Computed values

Calculations on the Li_{Al} defect in monoclinic Al₇BN₈ [Cm] (an ordered alloy, on the 4b site with 4 N neighbours at a mean 1.90 Å, in the growth that favours it most, with chemical potentials relative to the elements of -0.66 eV for Li and -2.23 eV for Al) with r2SCAN with HSE06 band edges (remark: a lower state may be missing; the host itself is unstable; the chemical potentials are unsure; not checked against measurements) yield a formation energy at the VBM for charge state -2 of 6.93 eV and a formation energy (E_F = E_g/2) of 1.85 eV.

With r2SCAN with HSE06 band edges, we obtain for the As_{O} defect in quartz-type germanium dioxide (in the growth that favours it most, with chemical potentials relative to the elements of -0.07 eV for As and -2.62 eV for O) (remark: an unsure finite-size correction; not checked against measurements) a formation energy at the VBM for charge state +6 of -7.62 eV.